Calculated properties

formula & symmetry & case & theory & remark & result \\
\hline
CaMgTeSO₈ & No. 156 & - & PBEsol+D3 & - & computed band gap 2.73 eV \\
NaGaGeO₄ & No. 82 & V_Ge× center, cell size N_atoms = 35 & DFT-PBEsol & - & total spin magnetic moment of the cell 4 Bohr magnetons; maximum local spin moment 0.850 Bohr magnetons \\
HfFeCo₄ & No. 216 & Hᵢ× center, cell size N_atoms = 24 & DFT-HSE06 & - & maximum local spin moment 3.333 Bohr magnetons \\
Cs₂PdSe₂ & No. 71 & - & DFT-HSE06 & - & unit-cell edge length a 3.858 Å; cell length b 7.908 Å; c 10.75 Å; ρ_calc 5.370 g/cm³; ⟨d_NN⟩ 2.974 Å; average distance from Cs to its 17 nearest neighbors 4.046 Å \\
(101̄0)-oriented Pd₂Bi surface & No. 189 & 6.7-Å-thick slab & r2SCAN+SOC & doubtful: the k-mesh, or the interpolation on it, may be too coarse & workfunction 4.37 eV \\
(001)-oriented Zr₃Sn surface & No. 63 & 5.1-Å-thick slab & PET-OMat-S (machine-learned potential) & - & surface formation energy 1.27 J m-2 \\
(110)-oriented Mg₂ZrTi surface & No. 99 & 4.2-Å-thick slab & r2SCAN+D3(BJ) & - & workfunction 3.44 eV \\
(100)-oriented CeCuOTe surface & No. 129 & 8.1-Å-thick slab & DFT (LDA) & - & workfunction 2.75 eV \\
NiAl2 & Immm & (100) surface, 7.8 Å film & DFT-HSE06 & doubtful: it includes the strain energy of another functional's geometry & surface formation energy 1.53 J m-2 \\
(101)-oriented La₅Ag₄Al surface & No. 123 & 11.0-Å-thick slab & DFT-r2SCAN & - & D(E) averaged from about 0.2 eV below to about 0.2 eV above E_F 0.915 states/eV per atom \\
(112̄0)-oriented CoCu₂Al surface & No. 160 & 7.8-Å-thick slab & DFT-r2SCAN & doubtful: it includes the strain energy of another functional's geometry & surface formation energy 1.65 J m-2 \\
Ni₂PtF₈ & No. 12 & - & DFT-PBEsol & not the ground state & modulus of rigidity (Hill average) 31.54 GPa; E_VRH 83.73 GPa; maximum local spin moment 1.637 Bohr magnetons; Poisson's ratio from the Hill-averaged bulk and shear moduli 0.328; aggregate compressional wave velocity V_P 4.516 km s⁻¹; v_t (polycrystal) 2.287 km s⁻¹ \\
Pd2AsTe & P21/c & - & DFT-PBEsol & without LO-TO splitting & maximum zone-center phonon frequency (no LO-TO splitting) 203 cm⁻¹ \\
Mn₂ZrWO₈ & No. 65 & - & SevenNet-0 (machine-learned potential) & not the ground state & modulus of rigidity (Hill average) 57.28 GPa; E_VRH 151.4 GPa; Poisson's ratio from the Hill-averaged bulk and shear moduli 0.322; aggregate compressional wave velocity V_P 6.096 km s⁻¹; v_t (polycrystal) 3.125 km s⁻¹; Debye characteristic temperature from elastic data 453.9 K \\
TiCuGeSi & P4/nmm & - & DFT-PBEsol & - & volume 13.9 Å³ per atom \\
SnSiO₄ & No. 173 & - & SevenNet-0 (machine-learned potential) & doubtful: the cell and its end members may not have kept one structure & ΔH_mix relative to SiO₂ (P6322) and SnO₂ (P6322) -3.183 meV atom⁻¹ \\
In3AlO6 & P-6m2 & (11-20) surface, 5.1 Å film & DFT (LDA) & - & CBM depth below vacuum 5.20 eV \\
(010)-oriented LuNi surface & No. 62 & 8.0-Å-thick slab & DFT-PBEsol & - & surface formation energy 1.61 J m-2 \\
Zr₂CuP & No. 38 & V_Zr× center (next to 4 Cu and 3 P), cell size N_atoms = 28 & DFT (LDA) & - & D(E) averaged from about 0.4 eV below to about 0.4 eV above E_F 0.689 states/eV per atom \\
BaCu₆As₂ & No. 123 & Ge_As center, 1 out of 8 & DFT-HSE06 & - & D(E) averaged from about 0.4 eV below to about 0.4 eV above E_F 0.201 states/eV per atom \\
MgVO₂ & No. 12 & Vac_V× center, 32-atom cell, chemical potentials of the pure elements & optPBE-vdW & doubtful: it includes the strain energy of another functional's geometry & energy of formation -1.21 eV \\
ZrAgPdSn & No. 216 & - & MACE-MPA-0 (machine-learned potential) & - & volume 18.9 Å³ per atom \\
(0001)-oriented Y₂Pt₆P surface & No. 166 & 17.0-Å-thick slab & N12 & doubtful: it includes the strain energy of another functional's geometry & surface formation energy 1.02 J m-2 \\
(110)-oriented TaMo surface & No. 139 & 4.8-Å-thick slab & DFT-r2SCAN & - & D(E) averaged from about 0.2 eV below to about 0.2 eV above E_F 0.995 states/eV per atom \\